Calculated properties

According to ωB97M-V/SMD//B3LYP-D4, scission of the Si-O bond of Si(CH3)3-OSi(OH)3 by water with the help of H3PO4 in aqueous medium, with Si(CH3)3-OSi(OH)3 a cluster model of a silylated oxide or low-k film (3 extra explicit H2O, [etchant] = 1 M, direct route, no adduct) (remark: this method missed its lab check) has a relative Gibbs energy of the pre-reactive complex (25 °C, separated reactants as zero) of 24.3 kJ/mol.

According to ωB97M-V/SMD//B3LYP-D4, acid hydrolysis of the Zr–N bond by aqueous H3O⁺ in the ZrF3-NH2 cluster model of an oxidized zirconium nitride surface (hydrolysis reaction, 3 additional explicit waters, etchant concentration 1 mol/L) (remark: this method missed its lab check; includes the metal's uptake of water; the metal may hold too few waters) has a relative Gibbs energy of the pre-reactive complex (25 °C, separated reactants as zero) of -158.0 kJ/mol, a Gibbs free energy of the TS relative to separated reactants, Zr-N cleavage with H transfer, at 25 °C of -115.5 kJ/mol and a relative free energy of the product complex (PC) at 25 °C, with the sum of the isolated reactants set to zero of -171.0 kJ/mol.

According to r²SCAN-D4/SMD//B3LYP-D4, Sn–O bond cleavage in SnF3-OSn(OH)3 (a cluster model of SnO2) by HF in aqueous solution (3 additional explicit waters, etchant concentration 1 mol/L, via initial coordination of the entering group to the metal) (remark: this method missed its lab check; includes the metal's uptake of water; the metal may hold too few waters; forms with a further bridge, which can be much lower, were left out) has a relative Gibbs energy of the pre-reactive complex (25 °C, separated reactants as zero) of -147.9 kJ/mol, a ΔG_TS1 referenced to the separate reactants (Sn–F bond making and H transfer, T = 25 °C) of -109.4 kJ/mol, a ΔG of the intermediate vs. separated reactants (bond intact, new ligand other than H2O on the metal, 25 °C) of -189.5 kJ/mol, a Gibbs free energy of TS2 (Sn–O bond cleavage) relative to the separated reactants at 25 °C of -118.8 kJ/mol and a relative free energy of the product complex (PC) at 25 °C, with the sum of the isolated reactants set to zero of -159.5 kJ/mol.

At the ωB97M-V/SMD//B3LYP-D4 level, aqueous-phase Si–N bond cleavage by H2O in the silicon nitride model cluster Si(NH2)2(OH)-NHSiH3 (etchant at 1 mol/L, no additional explicit waters, associative path) (remark: this method missed its lab check) shows a relative Gibbs energy of the pre-reactive complex (25 °C, separated reactants as zero) of 7.5 kJ/mol, a ΔG_TS1 referenced to the separate reactants (Si–O bond making and H transfer, T = 25 °C) of 95.1 kJ/mol, a free energy of the adduct intermediate relative to the isolated reactants at 25 °C of -9.1 kJ/mol, a Gibbs free energy of TS2 (Si–N bond cleavage with H transfer) relative to the separated reactants at 25 °C of 91.8 kJ/mol and a relative free energy of the product complex (PC) at 25 °C, with the sum of the isolated reactants set to zero of -20.3 kJ/mol.

At the DLPNO-CCSD(T)/CBS//B3LYP-D4 plus ωB97M-V/SMD solvation level, the cleavage of the Si–Cl bond in Si(SiH3)3–Cl (a cluster model of halogen-etched silicon) by HF in aqueous solution (no added explicit waters, c(etchant) = 1 mol dm⁻³, adduct-free direct pathway) (remark: this method missed its lab check) shows a relative Gibbs energy of the pre-reactive complex (25 °C, separated reactants as zero) of 23.9 kJ/mol, a ΔG(separated reactants → TS, 25 °C) for concerted Si–F formation, Si–Cl cleavage and H transfer of 167.5 kJ/mol and a relative free energy of the product complex (PC) at 25 °C, with the sum of the isolated reactants set to zero of 13.1 kJ/mol.

According to r²SCAN-D4/SMD//B3LYP-D4, the cleavage of the In–As bond by aqueous OH⁻ in the In(OH)2(H2O)-AsH2 cluster model of InAs (no further explicit solvent waters, etchant at 1 M, hydrolysis pathway) (remark: this method missed its lab check; includes the metal's uptake of water; the metal may hold too few waters; with so few waters the separated reactants lie too high, so the etchant seems too reactive) has a relative Gibbs energy of the pre-reactive complex (25 °C, separated reactants as zero) of -82.2 kJ/mol, a Gibbs free energy change from the isolated reactants to the first transition state, where the indium–oxygen bond forms and the indium–arsenic bond breaks, at 25 °C of 19.7 kJ/mol, a relative Gibbs energy of the intermediate with respect to the separated reactants, with the bond broken and no new group other than water on the metal, at 25 °C of 17.8 kJ/mol, a free energy of the hydrogen-transfer transition state TS2 with respect to the isolated reactants at 25 °C of 11.9 kJ/mol and a relative free energy of the product complex (PC) at 25 °C, with the sum of the isolated reactants set to zero of -32.5 kJ/mol.

According to ωB97M-V/C-PCM//B3LYP-D4, the aqueous cleavage of the Si-O bond of Si-OH at a corner of the cube Si8O12, whose other corners bear H (a cluster model of SiO2) by H3PO4 (3 added explicit waters, c(etchant) = 1 mol/L, along the associative path) (remark: this method missed its lab check) has a relative Gibbs energy of the pre-reactive complex (25 °C, separated reactants as zero) of 13.7 kJ/mol, a ΔG of TS1 for Si-O bond formation at 25 °C with respect to the separate reactants of 59.8 kJ/mol, a Gibbs free energy of the first intermediate (adduct) relative to the separated reactants at 25 °C of 55.1 kJ/mol, a ΔG(IM2) relative to isolated reactants (adduct, T = 25 °C) of 68.3 kJ/mol, a Gibbs free energy of TS3 (Si-O bond cleavage) relative to the separated reactants at 25 °C of 67.2 kJ/mol and a relative free energy of the product complex (PC) at 25 °C, with the sum of the isolated reactants set to zero of 17.5 kJ/mol.

According to ωB97M-V/SMD//B3LYP-D4, the aqueous cleavage of the Sn-O bond of Sn(CH3)2(OH)-OSn(OH)2CH3 (a cluster model of a tin-oxo resist) by H3PO4 (3 further explicit waters, etchant at 1 mol/L, a path on which the metal first binds the new group) (remark: this method missed its lab check; includes the metal's uptake of water; the metal may hold too few waters; forms with a further bridge, which can be much lower, were left out) has a relative Gibbs energy of the pre-reactive complex (25 °C, separated reactants as zero) of -36.6 kJ/mol, a Gibbs energy of the first transition state relative to the separated reactants (Sn-O forms and Sn-O breaks, 25 °C) of -21.3 kJ/mol, a ΔG of the intermediate vs. separated reactants (bond intact, new ligand other than H2O on the metal, 25 °C) of -48.1 kJ/mol and a relative free energy of the product complex (PC) at 25 °C, with the sum of the isolated reactants set to zero of -39.2 kJ/mol.

At the PBE0-D3(BJ)/SMD//B3LYP-D4 level, aqueous-phase rupture of the Hf–N linkage in HfF3-NH2, a molecular model of surface-oxidised hafnium nitride, by HF together with H3O⁺ (pathway with the new ligand coordinating to the metal first, 3 additional explicit waters, preformed etchant complex at 1 mol/L) (remark: this method missed its lab check; includes the metal's uptake of water; the metal may hold too few waters) shows a relative Gibbs energy of the pre-reactive complex (25 °C, separated reactants as zero) of -149.9 kJ/mol, a ΔG_TS1 referenced to the separate reactants (Hf–F bond making and H transfer, T = 25 °C) of -124.1 kJ/mol, a ΔG of the intermediate vs. separated reactants (bond intact, new ligand other than H2O on the metal, 25 °C) of -174.9 kJ/mol, a free energy of the second transition state (Hf–N bond breaking and 2 hydrogen transfers) with respect to the isolated reactants at 25 °C of -120.8 kJ/mol and a relative free energy of the product complex (PC) at 25 °C, with the sum of the isolated reactants set to zero of -221.1 kJ/mol.

At the PBE0-D3(BJ)/SMD//B3LYP-D4 level, the splitting of Si(CH3)2(NH2)-NHSiH3 (model cluster for SiCN) at its Si–N bond by aqueous HF with two etchant molecules taking part (3 more waters included explicitly, 1 mol dm⁻³ etchant with its components already associated, proceeds associatively) (remark: this method missed its lab check) shows a relative Gibbs energy of the pre-reactive complex (25 °C, separated reactants as zero) of -24.8 kJ/mol, a ΔG_TS1 referenced to the separate reactants (Si–F bond making and H transfer, T = 25 °C) of 13.6 kJ/mol, a Gibbs free energy of the first intermediate (adduct) relative to the separated reactants at 25 °C of -26.0 kJ/mol, a free energy at 25 °C of the second activated complex (2 hydrogen transfers) relative to the sum of the individual reactant free energies of -10.4 kJ/mol, a ΔG(IM2) relative to isolated reactants (adduct, T = 25 °C) of -32.2 kJ/mol and a Gibbs free energy of TS3 (Si-N bond cleavage) relative to the separated reactants at 25 °C of -7.4 kJ/mol.

At the r²SCAN-D4/SMD//B3LYP-D4 level, the aqueous reaction of OH⁻ and N(CH3)4⁺ with Si(NHSiH3)2(NH2)-NH2 (a model cluster for Si3N4) that breaks the Si–N bond (3 more waters included explicitly, 1 mol dm⁻³ etchant with its components already associated, proceeds associatively) (remark: this method missed its lab check) shows a relative Gibbs energy of the pre-reactive complex (25 °C, separated reactants as zero) of 20.6 kJ/mol, a ΔG of TS1 for Si-O bond formation at 25 °C with respect to the separate reactants of 50.9 kJ/mol, a Gibbs free energy of the first intermediate (adduct) relative to the separated reactants at 25 °C of 23.5 kJ/mol, a ΔG(IM2) relative to isolated reactants (adduct, T = 25 °C) of 9.2 kJ/mol, a Gibbs free energy of TS3 (Si-N bond cleavage) relative to the separated reactants at 25 °C of 12.2 kJ/mol and a relative free energy of the product complex (PC) at 25 °C, with the sum of the isolated reactants set to zero of -55.8 kJ/mol.

According to ωB97M-V/SMD//B3LYP-D4, the aqueous cleavage of the Si-Si bond of SiF3-SiH2CH3 (a cluster model of carbon-doped silicon) by HF (3 added explicit waters, c(etchant) = 1 mol/L, along the associative path) (remark: this method missed its lab check) has a relative Gibbs energy of the pre-reactive complex (25 °C, separated reactants as zero) of 25.1 kJ/mol, a ΔG_TS1 referenced to the separate reactants (Si–F bond making and H transfer, T = 25 °C) of 25.7 kJ/mol, a free energy of the adduct intermediate relative to the isolated reactants at 25 °C of 14.0 kJ/mol, a free energy of the second transition state (Si–Si bond breaking, 2 hydrogen transfers) with respect to the isolated reactants at 25 °C of 127.7 kJ/mol and a relative free energy of the product complex (PC) at 25 °C, with the sum of the isolated reactants set to zero of -106.8 kJ/mol.

At the PBE0-D3(BJ)/SMD//B3LYP-D4 level, the Si-Si cleavage reaction between F⁻(aq) and the Si(SiH3)(OH)2-SiH3 cluster model of silicon (2 added explicit waters, c(etchant) = 1 mol/L, along the associative path) (remark: this method missed its lab check) shows a relative Gibbs energy of the pre-reactive complex (25 °C, separated reactants as zero) of -2.1 kJ/mol, a ΔG of TS1 for Si-F bond formation at 25 °C with respect to the separate reactants of 36.2 kJ/mol, a Gibbs free energy of the first intermediate (adduct) relative to the separated reactants at 25 °C of 20.1 kJ/mol, a G_rel of the second TS (Si–Si bond rupture, 25 °C, zero at the isolated reactants) of 32.4 kJ/mol, a ΔG of the second intermediate vs. separated reactants (bond broken, new group bound to the center, 25 °C) of 12.3 kJ/mol and a Gibbs free energy of TS3 (H transfer) relative to the separated reactants at 25 °C of 11.1 kJ/mol.

According to ωB97M-V/C-PCM//B3LYP-D4, Si–Ge bond cleavage in Si(GeH3)(OH)2-GeH3 (a cluster model of SiGe) by HF in aqueous solution (4 added explicit waters, c(etchant) = 1 mol/L, along the associative path) (remark: this method missed its lab check) has a relative Gibbs energy of the pre-reactive complex (25 °C, separated reactants as zero) of 22.5 kJ/mol, a Gibbs free energy of the first transition state (Si-F bond formation and 3 H transfers) relative to the separated reactants at 25 °C of 62.4 kJ/mol, a Gibbs free energy of the first intermediate (adduct) relative to the separated reactants at 25 °C of 52.1 kJ/mol, a Gibbs free energy of TS2 (Si–Ge bond cleavage) relative to the separated reactants at 25 °C of 56.2 kJ/mol, a ΔG of the second intermediate vs. separated reactants (bond broken, new group bound to the center, 25 °C) of 46.3 kJ/mol and a relative free energy of the product complex (PC) at 25 °C, with the sum of the isolated reactants set to zero of -86.9 kJ/mol.

At the LC-ωPBE-D3(BJ)/SMD//B3LYP-D4 level, OH⁻-mediated Si–O bond scission in aqueous SiF3-OSn(OH)3 (a molecular model of tin silicate) (3 added explicit waters, c(etchant) = 1 mol/L, along the associative path) (remark: this method missed its lab check; includes the metal's uptake of water; the metal may hold too few waters; forms with a further bridge, which can be much lower, were left out) shows a relative Gibbs energy of the pre-reactive complex (25 °C, separated reactants as zero) of -96.4 kJ/mol, a ΔG_TS1 referenced to the separate reactants (Si–O bond making and H transfer, T = 25 °C) of -81.1 kJ/mol, a Gibbs free energy of the first intermediate (adduct) relative to the separated reactants at 25 °C of -97.5 kJ/mol, a free energy at 25 °C of the second activated complex (2 hydrogen transfers) relative to the sum of the individual reactant free energies of -73.3 kJ/mol, a ΔG(IM2) relative to isolated reactants (adduct, T = 25 °C) of -93.2 kJ/mol and a ΔG(isolated reactants → TS3) at 25 °C with the Si-O bond forming in TS3 of -76.8 kJ/mol.

According to PBE0-D3(BJ)/SMD//B3LYP-D4, the aqueous cleavage of the Si-H bond of SiH2(NH2)-H (a cluster model of hydrogen-rich nitride or polysilazane) by HF2⁻ (3 further explicit waters, etchant at 1 mol/L, associative path) (remark: this method missed its lab check) has a relative Gibbs energy of the pre-reactive complex (25 °C, separated reactants as zero) of 27.6 kJ/mol, a ΔG of TS1 for Si-F bond formation at 25 °C with respect to the separate reactants of 41.2 kJ/mol, a Gibbs free energy of the first intermediate (adduct) relative to the separated reactants at 25 °C of -27.4 kJ/mol, a Gibbs energy at 25 °C of the second transition state, where the silicon–fluorine bond forms, referenced to infinitely separated reactants of 12.2 kJ/mol, a ΔG(IM2) relative to isolated reactants (adduct, T = 25 °C) of -6.4 kJ/mol and a Gibbs free energy of TS3 (Si-H bond cleavage) relative to the separated reactants at 25 °C of 36.5 kJ/mol.

At the r²SCAN-D4/SMD//B3LYP-D4 level, the hydrolytic splitting of the SiF3-OB(OH)2 cluster (borosilicate glass model) at its Si-O linkage by H3O⁺ in acidic aqueous solution (3 added explicit waters, c(etchant) = 1 mol/L, along the associative path) (remark: this method missed its lab check; probably too high, as the hydronium must stay beside the bond) shows a relative Gibbs energy of the pre-reactive complex (25 °C, separated reactants as zero) of 36.6 kJ/mol, a free energy of the hydrogen-transfer transition state TS2 with respect to the isolated reactants at 25 °C of 46.1 kJ/mol and a G_rel of the 3rd intermediate (adduct, T = 25 °C, zero at isolated reactants) of 41.7 kJ/mol.

According to r²SCAN-D4/SMD//B3LYP-D4, the aqueous cleavage of the Al-N bond of AlF2(H2O)-NHAl(OH)2(H2O) (a cluster model of AlN) by HF with H3O⁺ (3 further explicit waters, etchant at 1 mol/L, its parts already together, a path on which the metal first binds the new group) (remark: this method missed its lab check; includes the metal's uptake of water; the metal may hold too few waters; forms with a further bridge, which can be much lower, were left out) has a relative Gibbs energy of the pre-reactive complex (25 °C, separated reactants as zero) of -57.0 kJ/mol, a ΔG_TS1 referenced to the separate reactants (Al–F bond making and H transfer, T = 25 °C) of -50.1 kJ/mol, a ΔG of the intermediate vs. separated reactants (bond intact, new ligand other than H2O on the metal, 25 °C) of -78.9 kJ/mol, a Gibbs free energy of TS2 (Al–N bond cleavage) relative to the separated reactants at 25 °C of -24.4 kJ/mol and a relative free energy of the product complex (PC) at 25 °C, with the sum of the isolated reactants set to zero of -140.1 kJ/mol.

According to PBE0-D3(BJ)/SMD//B3LYP-D4, the wet-etch step in which aqueous HF breaks the In-O bond of In(OH)2(H2O)-OZn(OH)(H2O)2 (cluster model of an IGZO- or ITO-type oxide of In, Ga, Zn or Sn) (3 additional explicit waters, etchant concentration 1 mol/L, via initial coordination of the entering group to the metal) (remark: this method missed its lab check; includes the metal's uptake of water; the metal may hold too few waters; forms with a further bridge, which can be much lower, were left out) has a relative Gibbs energy of the pre-reactive complex (25 °C, separated reactants as zero) of -24.4 kJ/mol, a ΔG of TS1 for In-F bond formation at 25 °C with respect to the separate reactants of -5.5 kJ/mol, a ΔG of the intermediate vs. separated reactants (bond intact, new ligand other than H2O on the metal, 25 °C) of -35.6 kJ/mol, a Gibbs free energy of TS2 (In–O bond cleavage) relative to the separated reactants at 25 °C of -0.4 kJ/mol and a relative free energy of the product complex (PC) at 25 °C, with the sum of the isolated reactants set to zero of -21.3 kJ/mol.

At the r²SCAN-D4/SMD//B3LYP-D4 level, the aqueous oxidation of the Si-H bond of Si(OSiH3)(SiH3)2-H (a cluster model of silicon's native oxide) by H2O2 with HCl (3 further explicit waters, etchant at 1 mol/L, its parts already together, multistep oxidation) (remark: this method missed its lab check) shows a relative Gibbs energy of the pre-reactive complex (25 °C, separated reactants as zero) of 32.5 kJ/mol, a free energy of the adduct intermediate relative to the isolated reactants at 25 °C of 96.0 kJ/mol, a Gibbs free energy change from the separate reactants to transition state 2 (O–H bond formation, Si–H and O–O bond rupture, H transfer) at 25 °C of 78.0 kJ/mol and a relative free energy of the product complex (PC) at 25 °C, with the sum of the isolated reactants set to zero of -423.7 kJ/mol.

According to r²SCAN-D4/SMD//B3LYP-D4, the aqueous cleavage of the Ge-O bond of Ge(GeH3)(OH)2-OGeH3 (a cluster model of germanium's native oxide) by H2O2 (keeping its O-O bond) (3 further explicit waters, etchant at 1 mol/L, associative path) (remark: this method missed its lab check) has a relative Gibbs energy of the pre-reactive complex (25 °C, separated reactants as zero) of 13.3 kJ/mol, a Gibbs free energy of the first intermediate (adduct) relative to the separated reactants at 25 °C of 59.9 kJ/mol, a ΔG(IM2) relative to isolated reactants (adduct, T = 25 °C) of 40.4 kJ/mol and a relative free energy of the product complex (PC) at 25 °C, with the sum of the isolated reactants set to zero of 22.1 kJ/mol.

According to ωB97M-V/SMD//B3LYP-D4, HF2⁻ attack on Si(SiH3)3-H (a cluster representing silicon) with Si–H cleavage in water (2 added explicit waters, c(etchant) = 1 mol/L, along the associative path) (remark: this method missed its lab check) has a relative Gibbs energy of the pre-reactive complex (25 °C, separated reactants as zero) of 31.8 kJ/mol, a ΔG of TS1 for Si-F bond formation at 25 °C with respect to the separate reactants of 73.5 kJ/mol, a free energy of the adduct intermediate relative to the isolated reactants at 25 °C of 65.0 kJ/mol and a relative free energy of the product complex (PC) at 25 °C, with the sum of the isolated reactants set to zero of -37.1 kJ/mol.

According to LC-ωPBE-D3(BJ)/SMD//B3LYP-D4, aqueous scission of the Si-Si bond in Si(OH)2-Si by F⁻ together with NH4⁺ on the edge of a 10-atom silicon cage terminated with H, a cluster model of Si (100) (3 more waters included explicitly, 1 mol dm⁻³ etchant with its components already associated, proceeds associatively) (remark: this method missed its lab check) has a relative Gibbs energy of the pre-reactive complex (25 °C, separated reactants as zero) of 8.4 kJ/mol, a ΔG of TS1 for Si-F bond formation at 25 °C with respect to the separate reactants of 39.4 kJ/mol, a Gibbs free energy of the first intermediate (adduct) relative to the separated reactants at 25 °C of 33.2 kJ/mol, a G_rel of the second TS (Si–Si bond rupture, 25 °C, zero at the isolated reactants) of 51.2 kJ/mol, a ΔG of the second intermediate vs. separated reactants (bond broken, new group bound to the center, 25 °C) of 39.0 kJ/mol and a Gibbs free energy of TS3 (H transfer) relative to the separated reactants at 25 °C of 45.6 kJ/mol.

At the PBE0-D3(BJ)/SMD//B3LYP-D4 level, the aqueous cleavage of the Si-H bond of SiH(NH2)2-H (a cluster model of hydrogen-rich nitride or polysilazane) by water (3 additional explicit water molecules, pure water, associative mechanism) (remark: this method missed its lab check) shows a relative Gibbs energy of the pre-reactive complex (25 °C, separated reactants as zero) of 8.7 kJ/mol, a ΔG_TS1 referenced to the separate reactants (Si–O bond making and H transfer, T = 25 °C) of 64.4 kJ/mol, a Gibbs free energy of the first intermediate (adduct) relative to the separated reactants at 25 °C of 43.3 kJ/mol, a ΔG(IM2) relative to isolated reactants (adduct, T = 25 °C) of -15.3 kJ/mol, a Gibbs free energy change at 25 °C from the separated reactants to the third transition state (2 H transfers) of 9.8 kJ/mol and a G_rel of the 3rd intermediate (adduct, T = 25 °C, zero at isolated reactants) of -34.1 kJ/mol.

According to ωB97M-V/C-PCM//B3LYP-D4, the cleavage of the Si-N bond in Si(NH2)F2-NHSiH3 (Si3N4 cluster model) by aqueous F⁻ in the presence of NH4⁺ (3 more waters included explicitly, 1 mol dm⁻³ etchant with its components already associated, proceeds associatively) (remark: this method missed its lab check) has a relative Gibbs energy of the pre-reactive complex (25 °C, separated reactants as zero) of 30.9 kJ/mol, a Gibbs free energy of the first intermediate (adduct) relative to the separated reactants at 25 °C of -7.8 kJ/mol, a free energy of the hydrogen-transfer transition state TS2 with respect to the isolated reactants at 25 °C of 7.6 kJ/mol, a ΔG(IM2) relative to isolated reactants (adduct, T = 25 °C) of -11.6 kJ/mol, a Gibbs free energy of TS3 (Si–O bond formation with H transfer) relative to the separated reactants at 25 °C of 9.8 kJ/mol and a G_rel of the 3rd intermediate (adduct, T = 25 °C, zero at isolated reactants) of -28.4 kJ/mol.

According to ωB97M-V/C-PCM//B3LYP-D4, the cleavage of the Si–Si bond in the Si cluster model Si(OH)3-SiH2F by aqueous OH⁻ (3 added explicit waters, c(etchant) = 1 mol/L, along the associative path) (remark: this method missed its lab check) has a relative Gibbs energy of the pre-reactive complex (25 °C, separated reactants as zero) of -25.8 kJ/mol, a ΔG_TS1 referenced to the separate reactants (Si–O bond making and H transfer, T = 25 °C) of 21.1 kJ/mol, a Gibbs free energy of the first intermediate (adduct) relative to the separated reactants at 25 °C of -5.4 kJ/mol, a G_rel of the second TS (Si–Si bond rupture, 25 °C, zero at the isolated reactants) of 7.7 kJ/mol, a ΔG of the second intermediate vs. separated reactants (bond broken, new group bound to the center, 25 °C) of -40.2 kJ/mol and a Gibbs free energy of TS3 (H transfer) relative to the separated reactants at 25 °C of -33.2 kJ/mol.

At the r²SCAN-D4/SMD//B3LYP-D4 level, the aqueous cleavage of the Ge-Si bond of GeH2-Si on an edge of a ten-atom cage cut from silicon and capped with H, as on a (100) face, with Si elsewhere (a cluster model of SiGe) by HF2⁻ (3 extra explicit H2O, [etchant] = 1 M, direct route, no adduct) (remark: this method missed its lab check) shows a relative Gibbs energy of the pre-reactive complex (25 °C, separated reactants as zero) of 26.7 kJ/mol, a ΔG(separated reactants → TS, 25 °C) for concerted Ge–F formation, Ge–Si cleavage and H transfer of 151.3 kJ/mol and a relative free energy of the product complex (PC) at 25 °C, with the sum of the isolated reactants set to zero of 42.6 kJ/mol.

According to LC-ωPBE-D3(BJ)/SMD//B3LYP-D4, the aqueous oxidation of the Si(OH)F-Si back bond at an edge site of an H-capped Si10 cluster modelling silicon (100), by H2O2 with HF (stepwise oxidation mechanism, with 3 additional explicit waters, etchant as a preformed complex at 1 M) (remark: this method missed its lab check) has a relative Gibbs energy of the pre-reactive complex (25 °C, separated reactants as zero) of 25.1 kJ/mol, a ΔG_TS1 referenced to the separate reactants (Si–O bond making and H transfer, T = 25 °C) of 52.0 kJ/mol, a free energy of the adduct intermediate relative to the isolated reactants at 25 °C of 44.8 kJ/mol, a relative Gibbs energy of TS2 at 25 °C (forming Si-O, breaking Si-Si and O-O, transferring H, separated reactants = 0) of 75.4 kJ/mol and a relative free energy of the product complex (PC) at 25 °C, with the sum of the isolated reactants set to zero of -498.2 kJ/mol.

At the LC-ωPBE-D3(BJ)/SMD//B3LYP-D4 level, the cleavage of the Si–O bond by aqueous HF2⁻ in the SiF3-OSiH3 cluster model of SiO2 (4 added explicit waters, c(etchant) = 1 mol/L, along the associative path) (remark: this method missed its lab check) shows a relative Gibbs energy of the pre-reactive complex (25 °C, separated reactants as zero) of 25.1 kJ/mol, a ΔG_TS1 referenced to the separate reactants (Si–F bond making and H transfer, T = 25 °C) of 31.3 kJ/mol, a Gibbs free energy of the first intermediate (adduct) relative to the separated reactants at 25 °C of -19.8 kJ/mol, a Gibbs free energy change from the free reactants to the second transition state (formation of the Si–F bond and 3 hydrogen transfers) at 25 °C of 3.8 kJ/mol, a ΔG(IM2) relative to isolated reactants (adduct, T = 25 °C) of -41.7 kJ/mol and a Gibbs free energy of TS3 (Si-O bond cleavage) relative to the separated reactants at 25 °C of -11.8 kJ/mol.

At the LC-ωPBE-D3(BJ)/SMD//B3LYP-D4 level, the splitting of the Si–N linkage of Si(NHSiH3)2(NH2)-NHSiH3 (a molecular model of silicon nitride) by a pair of HF molecules in aqueous media (3 more waters included explicitly, 1 mol dm⁻³ etchant with its components already associated, proceeds associatively) (remark: this method missed its lab check) shows a relative Gibbs energy of the pre-reactive complex (25 °C, separated reactants as zero) of -18.5 kJ/mol, a ΔG_TS1 referenced to the separate reactants (Si–F bond making and H transfer, T = 25 °C) of 20.9 kJ/mol, a Gibbs free energy of the first intermediate (adduct) relative to the separated reactants at 25 °C of -40.4 kJ/mol, a free energy at 25 °C of the second activated complex (2 hydrogen transfers) relative to the sum of the individual reactant free energies of -28.5 kJ/mol, a ΔG(IM2) relative to isolated reactants (adduct, T = 25 °C) of -47.2 kJ/mol and a Gibbs free energy of TS3 (Si-N bond cleavage) relative to the separated reactants at 25 °C of -9.0 kJ/mol.

According to PBE0-D3(BJ)/SMD//B3LYP-D4, the cleavage of the Si–O bond by aqueous HF2⁻ in the Si(OSiH3)(OH)2-OSiH3 cluster model of SiO2 (etchant at 1 mol/L, no additional explicit waters, associative path) (remark: this method missed its lab check; with so few waters the separated reactants lie too high, so the etchant seems too reactive) has a relative Gibbs energy of the pre-reactive complex (25 °C, separated reactants as zero) of -6.7 kJ/mol, a ΔG of TS1 for Si-F bond formation at 25 °C with respect to the separate reactants of 34.8 kJ/mol, a free energy of the adduct intermediate relative to the isolated reactants at 25 °C of 21.9 kJ/mol, a Gibbs free energy of TS2 (Si–O bond cleavage with H transfer) relative to the separated reactants at 25 °C of 37.6 kJ/mol and a relative free energy of the product complex (PC) at 25 °C, with the sum of the isolated reactants set to zero of 2.1 kJ/mol.

At the LC-ωPBE-D3(BJ)/SMD//B3LYP-D4 level, the cleavage of the Ge–Si bond by aqueous OH⁻ in the Ge(SiH3)(OH)2-SiH3 cluster model of SiGe (4 added explicit waters, c(etchant) = 1 mol/L, along the associative path) (remark: this method missed its lab check) shows a relative Gibbs energy of the pre-reactive complex (25 °C, separated reactants as zero) of 2.4 kJ/mol, a ΔG_TS1 referenced to the separate reactants (Ge–O bond making and H transfer, T = 25 °C) of 31.9 kJ/mol, a Gibbs free energy of the first intermediate (adduct) relative to the separated reactants at 25 °C of 22.8 kJ/mol, a Gibbs free energy of TS2 (Ge–Si bond cleavage) relative to the separated reactants at 25 °C of 88.7 kJ/mol, a ΔG of the second intermediate vs. separated reactants (bond broken, new group bound to the center, 25 °C) of 78.5 kJ/mol and a Gibbs free energy of TS3 (H transfer) relative to the separated reactants at 25 °C of 82.8 kJ/mol.